Calculated properties

Within r2SCAN+SOC, monoclinic CrSrSeO6 in C2, no. 5 is found to have an orbital moments (spins along [0.36 0.11 1], Cr) of -0.029 μB and an orbital moments (spins along [−0.09 1 −0.26], Cr) of -0.027 μB.

Within r2SCAN+SOC, matlockite-type EuBrF is found to have an orbital moments (spins along c, Eu) of -0.007 μB and an orbital moments (spins along a, Eu) of -0.003 μB.

VSi2 on AlGaAs2(001) was studied in r2SCAN with HSE06 band edges (remark: this method failed a lab check: a barrier's change between two contacts on one III–V crystal; this method failed a lab check: a barrier's change between two nitrides or other such compounds on Si or Ge), where its electron barrier equals 0.89 eV and its hole barrier equals 0.85 eV.

K4Al3Si3O12 in P-43n was studied in DFT-r2SCAN, where its energy above hull equals 15 meV/atom.

orthorhombic FeOTe in Cmmm, no. 65 was studied in DFT-r2SCAN, where its Curie Weiss temperature equals -479 K.

Within DFT-r2SCAN, 193Ir Mössbauer spectroscopy of orthorhombic IrWTa14 in Cmmm, no. 65 is found to have a quadrupole splitting (Ir) of 0.74 mm/s, a field gradient Vzz (Ir) of 4.24 ×10²¹ V/m² and a field gradient's asymmetry (Ir) of 0.93.

Within DFT-r2SCAN, the 197Au Mössbauer spectrum of Sc3AuSi3 in Pnma is found to have a quadrupole splitting (Au) of 0.65 mm/s, a field gradient Vzz (Au) of 6.00 ×10²¹ V/m² and a field gradient's asymmetry (Au) of 0.37.

Mobile electrons in trigonal ZnS in P3m1, no. 156 was studied in HSE06+SOC, where its Seebeck coefficient at 900 K (doping 1e+18 per cm³) equals -434 μV/K, its Seebeck coefficient at 900 K (doping 1e+19 per cm³) equals -242 μV/K and its Seebeck coefficient at 900 K (doping 1e+20 per cm³) equals -87 μV/K.

orthorhombic MnCrB3 in Cmcm, no. 63 was studied in r2SCAN+SOC, where its magnetic anisotropy constant equals 0.59 MJ/m³ and its magnetic anisotropy energy equals 0.073 meV per magnetic atom.

Within r2SCAN+rVV10 with HSE06 band edges, substitutional Cr on the vanadium site in orthorhombic V2O5 in Pnma, no. 62 (4c site at fractional coordinates (0.37, 0.25, 0.02), chemical potentials from the compound's predicted decomposition products) (remark: further charges may be stable) is found to have a formation energy with Fermi level at valence band top (charge +1) of -0.76 eV and a formation energy with Fermi level at valence band top (charge 0) of 0.87 eV.

a film of tetragonal Pb2ZrTiO6(110) [perovskite (100)] on tetragonal AlInAs2(001) [zincblende (100)] was studied in r2SCAN+rVV10 with HSE06 band edges, where its valence offset (film less substrate) equals -2.31 eV and its conduction offset (film less substrate) equals -0.60 eV.

Within DFT-r2SCAN, tetragonal SnAu2Sc2 in P4/mbm, no. 127 is found to have a field gradient Vzz (Au) of -13.1 ×10²¹ V/m² and a field gradient's asymmetry (Au) of 0.02.

Within r2SCAN+rVV10 with HSE06 band edges, a film of cubic CsPbBr3(100) on orthorhombic YF3(010) (remark: this method missed its lab check) is found to have a conduction offset (film less substrate) of -4.10 eV.

SrUO4 in R-3m was studied in DFT-r2SCAN, where its hole polaron mass equals 3.2 m_e.

LaAl2 in Imma was studied in DFT-r2SCAN, where its field gradient Vzz (La) equals 2.15 ×10²¹ V/m², its field gradient's asymmetry (La) equals 0.24, its quadrupole coupling size (La) equals 10.7 MHz and its highest NQR line (La) equals 2.28 MHz.

Within DFT-r2SCAN, 193Ir Mössbauer spectroscopy of hexagonal In2IrMg3La3 in P-62m, no. 189 is found to have a quadrupole splitting (Ir) of -8.04 mm/s, a field gradient Vzz (Ir) of -52.2 ×10²¹ V/m² and a field gradient's asymmetry (Ir) of 0.00.

hexagonal Ga3RuZr3Ge2 in P-62m, no. 189 was studied in DFT-r2SCAN, where its shear modulus equals 38.0 GPa, its Young's modulus equals 104 GPa and its universal anisotropy index equals 2.0.

In4Ga in P4/nbm was studied in DFT-r2SCAN, where its energy above hull equals 27 meV/atom.

Within DFT-r2SCAN, trigonal Co3YLa7 in P3m1, no. 156 is found to have a field gradient Vzz (Y) of 0.66 ×10²¹ V/m², a field gradient's asymmetry (Y) of 0.00, a field gradient Vzz (Co) of -1.99 ×10²¹ V/m², a field gradient's asymmetry (Co) of 0.17, a quadrupole coupling size (Co) of 20.2 MHz and a highest NQR line (Co) of 4.33 MHz.

A neutral missing Ge atom in monoclinic TiSrGeO5 in P21/c, no. 14 (Ge-rich limit) was studied in DFT-r2SCAN, where its formation energy equals 8.55 eV.

orthorhombic CoMgY in Cmcm, no. 63 was studied in DFT-r2SCAN, where its Neel temperature equals 596 K.

orthorhombic PtYGe2 in Cmcm, no. 63 was studied in DFT-r2SCAN, where its field gradient Vzz (Pt) equals -7.94 ×10²¹ V/m² and its field gradient's asymmetry (Pt) equals 0.72.

triclinic Pu2HgF7 in P-1, no. 2 was studied in r2SCAN+U, where its field gradient Vzz (Hg) equals -4.69 ×10²¹ V/m², its field gradient's asymmetry (Hg) equals 0.82, its quadrupole coupling size (Hg) equals 43.9 MHz and its highest NQR line (Hg) equals 24.3 MHz.

P-type conduction in orthorhombic Ba3GeS5 in Pnma, no. 62 was studied in HSE06+SOC, where its highest power factor over relaxation time (900 K) equals 15 ×10¹⁰ W/(m K² s).